Simulation summary

Q: What does r2SCAN+rVV10 give for InPO<sub>4</sub> in #74?
A: The ΔE<sub>f</sub> is -2.24 eV/atom.

Task: estimate the r2SCAN meta-GGA result for GdScAl<sub>2</sub>O<sub>6</sub> in #26.
Answer: average volume per atom 9.9 Å^3/atom

Task: estimate the the study of a defect in DD-RSH-CAM (with r2SCAN+rVV10's lattice and size correction) result for the H<sub>i</sub> defect in Tl<sub>2</sub>GeO<sub>3</sub> in #14.
Answer: interstitial H donor level below the CBM (DD-RSH-CAM) 0.30 eV, DD-RSH-CAM acceptor ionisation energy of the defect, measured from the valence band edge 3.65 eV, depth of the deepest CTL from the closest band edge (DD-RSH-CAM functional) 0.30 eV and formation energy of interstitial H⁺ with the Fermi level at the valence band maximum (DD-RSH-CAM, H<sub>2</sub> gas reference) -2.32 eV

Q: What does r2SCAN meta-GGA give for the bct Fe<sub>3</sub>B (100) surface?
A: The work function Φ is 4.26 eV.

Q: What does r2SCAN meta-GGA give for CdAl<sub>4</sub>O<sub>7</sub> in #15?
A: The average volume per atom is 12.2 Å^3/atom.

Q: What does the free ion's multiplets give for SmRu<sub>2</sub>Si<sub>2</sub> in #139?
A: The 300 K effective moment of the f-block ion in the free-ion limit is 1.6 Bohr magnetons.

Q: What does r2SCAN meta-GGA give for the double perovskite La<sub>2</sub>NiPtO<sub>6</sub> (010) surface?
A: The surface energy is 1.51 J m-2.

Q: What does r2SCAN meta-GGA give for the (100) surface of Ta2Au6Al in Fmmm?
A: The surface energy is 1.21 J m-2.

Q: What does r2SCAN+rVV10 give for Zn<sub>2</sub>Sn<sub>2</sub>SbAs<sub>3</sub> in #5?
A: The average volume per atom is 26.4 Å^3/atom.

Q: What does r2SCAN meta-GGA give for pyrochlore Y<sub>2</sub>Hf<sub>2</sub>O<sub>7</sub> in #227?
A: The mass density is 7.56 g/cm3 and the decomposition energy ΔE<sub>d</sub> (compound minus competing phases) is 29 meV/atom.

Q: What does r2SCAN+rVV10 give for CsNdTe2 in R-3m (remark: 4f moments left out)?
A: The magnetization M is 0.00 μ_B/atom.

Q: What does r2SCAN meta-GGA give for a neutral Fe vacancy in tetragonal CrFePt2 in P4/mmm?
A: The change in total supercell magnetisation on introducing a vacancy is 2.64 Bohr magnetons.